crystal	space group	system	functional	remark	result
ordered InAs₀.₇₅Sb₀.₂₅	P4̄m2	S substitutional on As (site 2 of 2), 1-in-12 replacement	DFT-PBEsol	-	computed gap between filled and empty levels 0.000 eV
PdLaSb₂(100) surface	P4/nmm	slab thickness = 6.7 Å	HISS+SOC	-	computed band gap 0.00 eV
Rb3Li2I5	Immm	(010) surface, 9.1 Å film	r2SCAN+D3(BJ)-ATM	-	computed smallest direct gap 3.878 eV
AlCoIrMg(110) surface	F4̄3m	slab thickness = 12.6 Å	DFT (r2SCAN)	doubtful: it includes the strain energy of another functional's geometry	surface energy 1.84 J/m2
In₄AuRh(101) surface	P4/mmm	slab thickness = 14.8 Å	hybrid DFT (HSE06)	-	work function 4.05 eV
Al₂Co₃Ti₂	R3m	-	EAM (force field)	doubtful: it relaxed to a cell whose proportions differ from the given one's by over 8%	elastic constant C44 41.71 GPa; Poisson's ratio (Hill average) 0.322; longitudinal speed of sound in a polycrystal 5.737 km/s; transverse speed of sound in a polycrystal 2.939 km/s; elastic Debye temperature 401.7 K
Hf₂CSb(112̄0) surface	R3̄m	slab thickness = 10.1 Å	DFT-PBEsol	-	work function 4.08 eV
GaPtCa(112̄0) surface	P6̄m2	slab thickness = 4.3 Å	MS-PBEl	-	computed band gap 0.00 eV
Ca₅Ge₃H	I4/mcm	neutral vacant H site, 36-atom supercell, referenced to the pure elements	DFT-PBEsol	doubtful: it relaxed to a cell whose proportions differ from the given one's by over 8%	formation energy 0.69 eV
Zr6Ru2Li3Zn	I4mm	-	DFT (LDA)	doubtful: it includes the strain energy of another functional's geometry	formation energy -0.09 eV/atom
Ca2BiF	P21/c	(001) surface, 10.3 Å film	hybrid DFT (HSE06)	-	computed band gap 2.09 eV
TaTi₂Hf₃N₆(010) surface	C2/m	slab thickness = 4.7 Å	HISS	-	density of states within about 0.2 eV of the Fermi level 0.513 states/eV per atom
K₆O₂Se(112̄0) surface	P3̄1m	slab thickness = 10.3 Å	hybrid DFT (HSE06)	-	computed smallest direct gap 1.650 eV
HfSHBr	R3m	sheet, 2 layers	MS1	doubtful	ionization potential 6.87 eV
BeHg4Te5	Cm	(010) surface, 8.9 Å film	HSEsol	-	ionization potential 5.46 eV
SnMnLi₂Se₄	I4̄	Sb substitutional on Mn, 1-in-4 replacement	hybrid DFT (HSE06)	doubtful: the k-mesh, or the interpolation on it, may be too coarse	net spin moment of the cell 4 μB